Simulation summary

Crystal	Space group	System	Method	Result
Re<sub>3</sub>S<sub>5</sub>Te	Cm, #8	-	DFT (LDA)	average DOS within approximately ±0.2 eV of the Fermi level 0.650 states/eV per atom
GeSi<sub>8</sub>C	R3m, #160	(10-10) plane strained biaxially by +1.5%	DFT (LDA)	average DOS within approximately ±0.2 eV of the Fermi level 0.072 states/eV per atom
AlZr<sub>4</sub>	I4/m, #87	-	DFT-PBEsol	average DOS within approximately ±0.2 eV of the Fermi level 1.238 states/eV per atom; polycrystalline shear modulus in the Voigt-Reuss-Hill approximation 36.48 GPa; E<sub>Hill</sub> 97.64 GPa; C11 132.0 GPa; C12 89.84 GPa; C13 85.18 GPa
Zr<sub>2</sub>C	R-3m, #166	-	HSEsol	average DOS within approximately ±0.2 eV of the Fermi level 0.407 states/eV per atom; Fermi-surface average of v<sub>F</sub> 5.122 10⁵ m/s